DFT results

With PBE+D3(BJ), we obtain for a 2D slab of BiInSb2Te6 (isotropic in-plane strain of +1.2%) (remark: doubtful) a VBM depth below vacuum of 5.00 eV.
With DFT (PBEsol), we obtain for Au2PdNiSi4 (Pm) a mean atomic volume of 14.9 Å3/atom.
With MACE-MPA-0 (machine-learned potential), we obtain for MgZnZr2O6 (R3) a compression modulus of 139 GPa.
With r2SCAN meta-GGA, we obtain for VTiCN (Cm) an average of the 6 shortest interatomic distances from the V site of 2.086 angstrom.